First-principles data

atomic H adsorbed on Ir(111) precovered with 1.2 (MeCp) per nm², 1.61 nm² cell by optB88-vdW//rev-vdW-DF2 (remark: the same calculation in rev-vdW-DF2 missed its lab check on clean surfaces) -> reaction energy of formation from gaseous H₂ -0.39 eV
the gas-phase reaction Hf2Br8 → 2 HfBr4 by ωB97M-V//PBE0-D3(BJ) (remark: not checked against measurements) -> ΔH_diss at 298 K 28.3 kJ/mol
layered hexagonal GaN alloyed with Sc (8.33% of the cation sublattice), flat layers imposed, clamped to the wurtzite phase's (0001) plane at +3% biaxial strain, one quasi-random Ga44Sc4N48 cell by r²SCAN+rVV10 -> mean Bader charge on Ga atoms 1.70 e, mean Bader charge on Sc atoms 1.90 e, mean Bader charge on N atoms -1.72 e
Ge_Ga in free-standing monolayer GaTe by r²SCAN+rVV10 + spin-orbit coupling (remark: such values missed their lab check) -> charge-state transition level (+/0) referenced to the VBM 0.97 eV, donor ionization energy (+/0) 0.74 eV, ε(+1/0) vs. vacuum -4.44 eV, acceptor ionization energy (0/−) 1.49 eV, charge-state transition level (0/−) under the CBM 0.22 eV, ε(0/-1) vs. vacuum -3.91 eV